## monoclinic MgNiO6Si2 (#15)
DFT (r2SCAN) results
formation energy: -2.67 eV/atom

## cubic N15Ti16 (#229), without spin polarization
DFT (r2SCAN) results
formation energy: -1.91 eV/atom

## tetragonal BaCoLa2O5 (#127)
DFT (r2SCAN) results
formation energy: -2.92 eV/atom

## orthorhombic Al3FeTa2 (#57)
DFT (r2SCAN) results
formation energy: -0.39 eV/atom

## orthorhombic perovskite barium titanium oxide
DFT (r2SCAN) results
formation energy: -3.42 eV/atom
expt.: BaTiO3 (P4mm): formation enthalpy -1659.8 kJ/mol (298 K)

## chalcopyrite CuGaTe2 (I-42d)
r²SCANh results
formation energy: -0.40 eV/atom
expt.: formation enthalpy -168.2 kJ/mol

## tetragonal SbScY (#129)
DFT (r2SCAN) results
formation energy: -1.01 eV/atom

## B11 TiAu (P4/nmm)
DFT (r2SCAN) results
formation energy: -0.47 eV/atom